Simulation summary

CrGePd14 in P4/mmm by r2SCAN+SOC => anisotropy constant K -0.0032 MJ/m³, magnetic anisotropy energy (MAE) -0.0047 meV per magnetic atom
AuCrSe2 in R-3m by r2SCAN+SOC => anisotropy constant K -0.36 MJ/m³, magnetic anisotropy energy (MAE) -0.20 meV per magnetic atom
CsFeH3CP2O10 in P21/c by r2SCAN+SOC => anisotropy constant K 0.045 MJ/m³, magnetic anisotropy energy (MAE) 0.065 meV per magnetic atom
GeMn2O6Zn in R3 by r2SCAN+SOC => anisotropy constant K 0.088 MJ/m³, magnetic anisotropy energy (MAE) 0.028 meV per magnetic atom
Co2Sc2Sn in Cmmm by r2SCAN+SOC => anisotropy constant K 0.29 MJ/m³
MnNiP2 in Pmc21 by r2SCAN+SOC => anisotropy constant K 0.16 MJ/m³, magnetic anisotropy energy (MAE) 0.048 meV per magnetic atom
Cd6FeO8 in I4/mmm by r2SCAN+SOC => anisotropy constant K 0.76 MJ/m³, magnetic anisotropy energy (MAE) 0.95 meV per magnetic atom, anisotropy field Ba 8.2 T, hardness parameter κ 4.19, upper limit of the energy product 11 kJ/m³
Co3Fe2Ni2 in C2/m by r2SCAN+SOC => anisotropy constant K 0.82 MJ/m³, magnetic anisotropy energy (MAE) 0.057 meV per magnetic atom, anisotropy field Ba 1.1 T, hardness parameter κ 0.54, upper limit of the energy product 705 kJ/m³
CrNi3Pd12 in P4/mmm by r2SCAN+SOC => anisotropy constant K -0.23 MJ/m³, magnetic anisotropy energy (MAE) -0.081 meV per magnetic atom
AlCo4Sc3 in Pmmm by r2SCAN+SOC => anisotropy constant K 0.14 MJ/m³, magnetic anisotropy energy (MAE) 0.024 meV per magnetic atom
FeGa3Ge2Hf3 in P-62m by r2SCAN+SOC => anisotropy constant K 0.43 MJ/m³, magnetic anisotropy energy (MAE) 0.40 meV per magnetic atom
Gd2Cu(SO4)2(TeO3)2 in P-1 by r2SCAN+SOC => anisotropy constant K 0.21 MJ/m³, magnetic anisotropy energy (MAE) 0.13 meV per magnetic atom
Pd4Au in Immm by r2SCAN+SOC => anisotropy constant K 0.37 MJ/m³, magnetic anisotropy energy (MAE) 0.045 meV per magnetic atom
Co2GeNi in I4/mmm by r2SCAN+SOC => anisotropy constant K -0.096 MJ/m³, magnetic anisotropy energy (MAE) -0.0091 meV per magnetic atom
LiTe2Ti in P-3m1 by r2SCAN+SOC => anisotropy constant K 0.21 MJ/m³, magnetic anisotropy energy (MAE) 0.12 meV per magnetic atom
Cr3MnNb2 in R-3m by r2SCAN+SOC => anisotropy constant K 0.17 MJ/m³, magnetic anisotropy energy (MAE) 0.023 meV per magnetic atom, anisotropy field Ba 1.2 T, hardness parameter κ 1.24, upper limit of the energy product 28 kJ/m³
InMn2Pd8 in C2/m by r2SCAN+SOC => anisotropy constant K 0.078 MJ/m³, magnetic anisotropy energy (MAE) 0.041 meV per magnetic atom
FeGe2Ni9 in P4/mmm by r2SCAN+SOC => anisotropy constant K -0.061 MJ/m³, magnetic anisotropy energy (MAE) -0.0084 meV per magnetic atom
MgMn2Au8 in C2/m by r2SCAN+SOC => anisotropy constant K 0.17 MJ/m³, magnetic anisotropy energy (MAE) 0.097 meV per magnetic atom
Fe3Ni in P4/mmm by r2SCAN+SOC => anisotropy constant K -0.46 MJ/m³, magnetic anisotropy energy (MAE) -0.033 meV per magnetic atom
ZrWCr in Imma by r2SCAN+SOC => anisotropy constant K 0.011 MJ/m³, magnetic anisotropy energy (MAE) 0.0036 meV per magnetic atom
Al2VF9 in P-3m1 by r2SCAN+SOC => anisotropy constant K -0.17 MJ/m³, magnetic anisotropy energy (MAE) -0.16 meV per magnetic atom
Co2Ti3Zn3 in P-62m by r2SCAN+SOC => anisotropy constant K -0.18 MJ/m³, magnetic anisotropy energy (MAE) -0.063 meV per magnetic atom
CoGe2Rh4 in R-3m by r2SCAN+SOC => anisotropy constant K 0.24 MJ/m³, magnetic anisotropy energy (MAE) 0.15 meV per magnetic atom